According to RPBE, interstitial H at the (101) twin grain boundary in C54-phase TiSi2 (area per solute 0.80 nm², axis convention a < b < c) (remark: not checked against measurements) has a segregation energy from an interstitial site in bulk TiSi2 (negative if bound) (most stable site) of 0.08 eV.